Calculated properties

According to rSCAN, In(Pt)[0] in Pt3In8Ga (space group Pm-3m, No. 221) (24-atom simulation cell) has an electronic density of states near the Fermi level (within about 0.4 eV) of 0.294 states/eV per atom.

At the LDA level, Sr2TaNbO6 (space group Fm-3m) shows an electronic density of states near the Fermi level (within about 0.4 eV) of 0.247 states/eV per atom.

According to vdW-DF3-opt2, Mg2Pd4AuBi (space group R-3m, No. 166) has an electronic density of states near the Fermi level (within about 0.4 eV) of 0.402 states/eV per atom.

According to r²SCAN+SOC, v(Sn)[0] (4-fold site) in Ba2Zn4AlSn3 (space group P-4m2, No. 115) (30-atom simulation cell) has an electronic density of states near the Fermi level (within about 0.4 eV) of 0.313 states/eV per atom.